Calculated properties

Zr2PdH2 (space group I4/mmm), (100) surface, 9.5 Å film; r2SCAN+D3(BJ)-ATM; N(E) within ~0.2 eV of EF: 0.674 states/eV per atom
PtY2Si, (001) thin film, ≈7-Å-thick layer, indices in the ordered crystal's lattice basis; HSE06 (remark: doubtful); N(E) within ~0.2 eV of EF: 0.236 states/eV per atom
AlGaAs2 (space group No. 156), Pb_Ga defect (site 1 of 3), 1 out of 12; SCAN+rVV10 (remark: doubtful: the moment doesn't fit the electron count, so bands are partly filled on this k-mesh); total magnetic moment per cell: 0.776 μB; largest local magnetic moment (spin contribution): 0.066 μB
PdPtSi (space group No. 38); PET-OMAD-S (machine-learned potential); GH: 47.46 GPa; Hill-averaged Young's modulus: 132.4 GPa; polycrystalline Poisson's ratio ν (Hill average): 0.395; longitudinal wave velocity of the polycrystalline aggregate: 4.588 km/s; shear sound speed (polycrystalline): 1.913 km/s; Debye temperature from elastic constants: 266.9 K
strontium hafnium oxide (SrHfO3) (space group No. 167), Sb_Hf defect, 1 out of 6; r2SCAN+D3(BJ); total magnetic moment per cell: 1 μB; largest local magnetic moment (spin contribution): 0.224 μB
Co4TaYB4 (space group No. 123), V_Ta⁰ defect, supercell size: 40 atoms, reference: pure elements; r2SCAN+rVV10 (remark: doubtful: it includes the strain energy of another functional's geometry); E_form: 4.11 eV
Ag3Pd4, (101) thin film, ~8 Å slab cut parallel to {771} of the cubic parent structure, with Zn occupying the outermost Ag sites; HSE06; N(E) within ~0.2 eV of EF: 0.409 states/eV per atom
CdSeO4 (space group Pmn21), (100) surface, 9.9 Å film; PBEsol; specific surface energy: 0.36 J/m^2
tricopper germanide (Cu3Ge) (space group No. 194), N_i⁰ defect, 24-atom host supercell; r²SCAN; N(E) within ~0.4 eV of EF: 0.280 states/eV per atom
AlInSc4 (space group No. 187), (11-20) surface plane, t_film = 9.8 Å; r²SCAN; N(E) within ~0.2 eV of EF: 1.087 states/eV per atom
TaTiC2 (space group No. 99); optB88-vdW; N(E) within ~0.4 eV of EF: 0.296 states/eV per atom
InAu5 (space group No. 123), Pb_In defect, 1 out of 4; r²SCAN; substitutional energy: 0.69 eV
W3SiO8 (space group No. 71); PBEsol; ΔEf: -2.11 eV/atom
W4MoTa3B4 (space group No. 38); r2SCAN+SOC (remark: doubtful: it includes the strain energy of another functional's geometry); TaWB–MoWB mixing energy (P4/mbm endmembers as reference): -7.140 meV per atom
FeNbSe2 (space group No. 14), Ru_Fe defect, 1 out of 8; r2SCAN+D3(BJ); N(E) within ~0.4 eV of EF: 0.382 states/eV per atom; spin polarisation of the electronic states near the Fermi level: -10.85 %; total magnetic moment per cell: 14.96 μB; largest local magnetic moment (spin contribution): 2.848 μB
tetragonal AISe, (110) surface plane, t_film = 6.4 Å; SevenNet-0 (machine-learned potential); specific surface energy: 0.24 J/m^2